Computed values

PET-MAD-S 1.6 (machine-learned potential) predicts that CaInSiH (P3m1, No. 156) has a bulk modulus of 51 GPa.
r²SCAN+D3(BJ)-ATM+SOC predicts that PdAg₃Zn₄ (P4/mmm, No. 123) has a density of states within about 0.2 eV of the Fermi energy of 0.245 states/eV per atom.